First-principles data

SrAl2SnO6 (R32, no. 155) was studied in RPBE (remark: doubtful: it includes the strain energy of another functional's geometry), where its ΔEf equals -2.17 eV atom⁻¹. Within optB86b-vdW, HfGeO4 (I4_1md, no. 109) (remark: doubtful: it includes the strain energy of another functional's geometry) is found to have a ΔEf of -2.73 eV atom⁻¹. PbSnCl6 (Pmma, no. 51) was studied in r2SCAN (remark: doubtful: it includes the strain energy of another functional's geometry), where its ΔEf equals -0.91 eV atom⁻¹. Within PBE, ScAlP2 (P3m1, no. 156) is found to have a ΔEf of -0.75 eV atom⁻¹.